DFT results

When substitutional Al at the Hf site in an amorphous HfO2 stack between TiN(001) electrodes with 5.2 extra O/nm² (in a-HfO2, 5.6 Å from the outermost atomic plane of the electrode at interface 1, coordinated by 7 O, 8.6×10¹³ cm⁻²) is calculated with DFT (r2SCAN) (remark: one site in one model; includes a wider rearrangement of the stack; not checked against measurements), the formation energy at the electrode's Fermi level (against fcc Al and hcp Hf) is 2.49 eV.

We ran hybrid DFT (HSE06) on Nb on Si's site in a stack of amorphous SiO2 between Ru(0001) electrodes with 1.1 more O per nm² (2.5 Å from the electrode's outer plane at interface 1, at a site bonded to 4 O, 10.5×10¹³ per cm²) (remark: one site in one model; run without spin; a hybrid's energy for a metal is a doubtful reference; not checked against measurements) and found that its formation energy at the electrode's Fermi level (against bcc Nb and Si) is -0.04 eV.

When O interstitial in a monoclinic ZrO2(010) stack sandwiched between TiN(001) electrodes, with 5.5 more O atoms per nm² (in m-ZrO2, 4.3 Å from the electrode surface plane at interface 1, areal density 9.2×10¹³ cm⁻²) is calculated with hybrid DFT (HSE06) (remark: one site in one model; the defect moves or rebonds away from this site; includes a wider rearrangement of the stack; only one void was searched; not checked against measurements), the formation energy at the electrode's Fermi level (against O2 molecules) is -1.63 eV.

We ran DFT (PBEsol) on a Ti vacancy in a stack of monoclinic HfO2(001) between Ti3AlC(001) electrodes (4.1 Å inside the electrode from interface 1, at a site bonded to 4 Al + 2 C, 7.5×10¹³ per cm²) (remark: one site in one model; not checked against measurements) and found that its formation energy at the electrode's Fermi level (against hcp Ti) is 3.57 eV.

We ran hybrid DFT (HSE06) on interstitial H in a stack of monoclinic HfO2(001) between TaC(001) electrodes (1.9 Å from the electrode's outer plane at interface 1, 7.5×10¹³ per cm²) (remark: one site in one model; not checked against measurements) and found that its formation energy at the electrode's Fermi level (against H2 molecules) is -0.10 eV.

We ran DFT (r2SCAN) on an O vacancy in a stack of orthorhombic Hf0.5Zr0.5O2 between TiN(111) electrodes (in Hf0.5Zr0.5O2 (orthorhombic), d = 4.4 Å from the outer electrode plane at interface 1, bonded neighbors 2 Hf + 1 Zr, 6.3x10^13 cm^-2) (remark: one site in one model; far spins add noise; not checked against measurements) and found that its formation energy at the electrode's Fermi level (against O2 molecules) is 6.08 eV, its scavenging energy to move this site's O into the electrode (negative if favourable) (between the electrode's inner atoms) is 7.23 eV, its scavenging energy to move this site's O into the electrode (negative if favourable) (in a vacancy of N that the electrode already has) is 1.22 eV and its energy to move this site's O to the nearer interface (negative if favourable) is 0.24 eV.